| Formula | Case | Theory | Remark | Mean energy of the lowest Ce f level in the conduction band (above the valence band edge) [eV] | Bottom of the lowest Ce f level in the conduction band (above the valence band edge) [eV] | Top of the lowest Ce f level in the conduction band (above the valence band edge) [eV] | Filling of the lowest Ce f level in the conduction band [%] | Share on Ce of the lowest Ce f level in the conduction band [%] |
|---|---|---|---|---|---|---|---|---|
| SnO2 (P42/mnm) with Ce on 2.08% of the Sn sites (5.7×10²⁰ cm⁻³) | periodic array of neutral dopants, at the undoped r2SCAN lattice, no spin-orbit coupling | LAK on r²SCAN geometries | not checked against measurements | 2.45 | 2.45 | 2.45 | 0.0 | 100 |